With HSEsol, we obtain for MoW8Lu15O48 (P1, no. 1) an E_form of -3.09 eV/atom.
Calculations on Ti2Au2BN (P-3m1) with DFT-r2SCAN yield an E_form of -1.01 eV/atom.
Calculations on BiPd6Ca (P-6m2, no. 187) with DFT-r2SCAN yield an E_form of -0.38 eV/atom.
Calculations on a (110)-oriented ordered Na0.5Li0.5F surface (P4/mmm, no. 123) with DFT-r2SCAN yield a surface formation energy of 0.27 J/m^2.
With r2SCAN+rVV10, we obtain for Sc8KB12 (Pmma, no. 51) a volume per atom of 14.5 Å³/atom.
Calculations on Mn12P23N (P1) with DFT-r2SCAN yield a magnetization M of 0.00 μB/atom.
Calculations on Gd2La2Si2O7S3 (I4_1/amd, no. 141) with DFT-r2SCAN (remark: the magnetic order is undecided) yield a maximum atomic magnetic moment μ_max of 6.90 Bohr magnetons, a magnetisation μ0M of 0.00 T and an energy of the lowest non-ferromagnetic order relative to the ferromagnetic state of -1 meV per magnetic atom.
Calculations on Al3AgBa (I4mm, no. 107) with DFT-r2SCAN yield a bulk modulus of 57 GPa.